Simulation summary

We ran GGA-PBEsol on Sr2V3O8 [C2/m] and found that its formation energy is -2.7 eV/atom.

We ran mBEEF on AlBiTe [Pnma] and found that its median optical transition energy is 3.588 eV.

When CeZnPb [P6₃/mmc] is calculated with GGA-PBEsol, the net magnetic moment μ is 0.3 μB/atom.

We ran PET-MAD-S 1.6 (machine-learned potential) on MgZnLa₂In₂ [Immm] (remark: without LO-TO splitting) and found that its maximum zone-center phonon frequency (no LO-TO splitting) is 246 cm^-1.

When ScOI [C2/m] (-3% biaxial strain parallel to (100)) is calculated with r2SCAN+D3(BJ), the calculated direct gap Eg,dir is 2.544 eV.

When Ta₂MoRe [Fm3̄m] is calculated with rSCAN, the atomic volume is 16 Å^3/atom.

When Ni2GeS4 [Fd-3m] (-1.5% biaxial strain in the (001) plane) is calculated with r2SCAN meta-GGA, the calculated E_gap is 0.0 eV.

We ran rev-vdW-DF2 on 1T-ZrSe2 [P-3m1] and found that its incompressibility is 33 GPa.